EAM (force field) run on Mo5 Ti2 (No. 12) finished: min. optical phonon freq. at Γ (imag. as negative) = 133.8 cm^-1
DFT-PBEsol run on Au1 Cu1 Ti2 (No. 99) finished: min. optical phonon freq. at Γ (imag. as negative) = 135.8 cm^-1
DFT-PBE run on Cu3 Fe1 (No. 123) finished: min. optical phonon freq. at Γ (imag. as negative) = 124.3 cm^-1
MACE-MPA-0+D3(BJ) (machine-learned potential) run on Al4 Ge1 O8 (No. 12) finished: min. optical phonon freq. at Γ (imag. as negative) = 158.8 cm^-1
DFT-PBEsol run on HfTiN (Cmmm) finished: min. optical phonon freq. at Γ (imag. as negative) = 59.56 cm^-1
SevenNet-0 (machine-learned potential) run on ordered VSe0.5S0.5 (No. 59) finished: min. optical phonon freq. at Γ (imag. as negative) = 86.46 cm^-1
MACE-MPA-0+D3(BJ) (machine-learned potential) run on Bi1 I6 Sb1 (No. 146) finished: min. optical phonon freq. at Γ (imag. as negative) = 35.29 cm^-1
PET-OMAD-S (machine-learned potential) run on Al2 N1 P1 (No. 160) finished: min. optical phonon freq. at Γ (imag. as negative) = 165.0 cm^-1
DFT-PBEsol run on N5 Nb2 Ta2 Ti1 (No. 12) finished: min. optical phonon freq. at Γ (imag. as negative) = -30.39 cm^-1
PET-OMat-S (machine-learned potential) run on C3 Ta2 V1 (No. 71) finished: min. optical phonon freq. at Γ (imag. as negative) = 86.97 cm^-1
DFT-PBE run on Al4C2Si (R-3m) finished: min. optical phonon freq. at Γ (imag. as negative) = 140.0 cm^-1
PET-MAD-S 1.6 (machine-learned potential) run on PbSiGe2 (R3m) finished: min. optical phonon freq. at Γ (imag. as negative) = 48.20 cm^-1
MACE-MPA-0 (machine-learned potential) run on Fe1 Mn1 Te2 (No. 164) finished: min. optical phonon freq. at Γ (imag. as negative) = 97.10 cm^-1
DFT-PBE run on C1 Nb1 Ta1 (No. 156) finished: min. optical phonon freq. at Γ (imag. as negative) = 145.1 cm^-1
PET-OMAD-S (machine-learned potential) run on Ca1 Mg1 Te2 (No. 156) finished: min. optical phonon freq. at Γ (imag. as negative) = 26.46 cm^-1
MEAM (force field) run on Co2 Fe1 Ni1 (No. 123) finished: min. optical phonon freq. at Γ (imag. as negative) = 130.0 cm^-1
PET-OMAD-S (machine-learned potential) run on Ag1 Cl2 Na1 (No. 123) finished: min. optical phonon freq. at Γ (imag. as negative) = 51.71 cm^-1
MEAM (force field) run on Co1 Ni2 (No. 12) finished: min. optical phonon freq. at Γ (imag. as negative) = 143.3 cm^-1
MACE-MPA-0 (machine-learned potential) run on ordered Hf0.2Zr0.8O2 (No. 87) finished: min. optical phonon freq. at Γ (imag. as negative) = 91.68 cm^-1
SevenNet-l3i5 (machine-learned potential) run on Ge2 Hf1 Sc2 Sr1 (No. 107) finished: min. optical phonon freq. at Γ (imag. as negative) = 71.34 cm^-1
PBE+D3(BJ) run on Ga1 In1 S1 Se1 (No. 160) finished: min. optical phonon freq. at Γ (imag. as negative) = 52.22 cm^-1
SevenNet-l3i5 (machine-learned potential) run on Al1 Cu2 In1 O4 (No. 12) finished: min. optical phonon freq. at Γ (imag. as negative) = 102.1 cm^-1
DFT-PBE run on ordered Hf0.5Ti0.5N (No. 129) finished: min. optical phonon freq. at Γ (imag. as negative) = 114.8 cm^-1
Stillinger-Weber (force field) run on CdHgSSe (P3m1) finished: min. optical phonon freq. at Γ (imag. as negative) = 67.85 cm^-1
DFT-PBEsol run on Cd1 Mg1 S5 Zn3 (No. 160) finished: min. optical phonon freq. at Γ (imag. as negative) = 35.12 cm^-1
PET-OMat-S (machine-learned potential) run on Co1 Mo1 Ta2 (No. 225) finished: min. optical phonon freq. at Γ (imag. as negative) = 144.8 cm^-1
PET-OMat-S (machine-learned potential) run on Ba1 Ga2 Zn2 (No. 129) finished: min. optical phonon freq. at Γ (imag. as negative) = 48.41 cm^-1
PET-OMat-S (machine-learned potential) run on ordered Sc0.8Ga0.2N (No. 12) finished: min. optical phonon freq. at Γ (imag. as negative) = 102.0 cm^-1
PET-OMat-S+D3(BJ) (machine-learned potential) run on ordered In0.5Ga0.5Se (No. 164) finished: min. optical phonon freq. at Γ (imag. as negative) = 17.81 cm^-1
DFT-PBE run on Mo1 N3 W2 (No. 8) finished: min. optical phonon freq. at Γ (imag. as negative) = 123.4 cm^-1
DFT-PBEsol run on Pt3 S2 Se4 (No. 12) finished: min. optical phonon freq. at Γ (imag. as negative) = 63.17 cm^-1
SevenNet-0 (machine-learned potential) run on Ti2NbCN2 (Immm) finished: min. optical phonon freq. at Γ (imag. as negative) = 93.18 cm^-1